DFT results

## Mg2TiRh4Ge (space group P4/mmm)
r2SCAN results
mean imaginary part of the interband dielectric function from 800 to 2500 nm: 24

## C16H12N2 (space group P21/c)
r2SCAN+rVV10 results
electron occupation of the 2p subshell per carbon atom: 2.8
C 2p-band center vs. VBM (occupied states): -4.23 eV
electron occupation of the 1s subshell per hydrogen atom: 0.7
H 1s-band center vs. VBM (occupied states): -5.00 eV
electron occupation of the 2p subshell per nitrogen atom: 3.5
N 2p-band center vs. VBM (occupied states): -2.80 eV

## Pd3Pt2Zn2 (space group C2/m)
r2SCAN results
N(EF) with SOC: 0.54 per eV per atom

## C17H12F3NO2 (space group P-1)
r2SCAN+rVV10 results
conduction-band effective mass: 7.80 m₀

## Rb2AgHg2Cl8 (space group C2/m)
r2SCAN+rVV10 shifted to the HSE06 gap results
refractive index n (λ → ∞): 2.01
ε∞: 4.02
index of refraction at 589 nm: 1.73
long-wavelength birefringence: 0.413
birefringence at 589 nm: 1.202
photon energy hν at the 1 per micron onset of direct absorption: 1.68 eV

## Sc6PdSe2 (space group Pnma)
r2SCAN results
net spin moment: 0.00 μ_B/atom

## Na2Pb3S4 (space group C2/m)
r2SCAN+rVV10 results
density of states effective mass for electrons: 1.0 m₀
NC (300 K): 2.6e+19 per cm³
energy separation between the two lowest conduction bands: 0.71 eV
mh*: 0.92 m₀
mh* (DOS): 2.2 m₀
VB effective density of states at 300 K: 8e+19 per cm³

## Y2In2AlSn3 (space group Pmmm)
r2SCAN results
electron occupation of the 4d subshell per yttrium atom: 2.3
mean energy of the filled yttrium 4d states measured from the Fermi level: -2.64 eV
electron occupation of the 5s subshell per indium atom: 1.2
mean energy of the filled indium 5s states measured from the Fermi level: -5.51 eV
electron occupation of the 5p subshell per indium atom: 2.0
mean energy of the filled indium 5p states measured from the Fermi level: -3.55 eV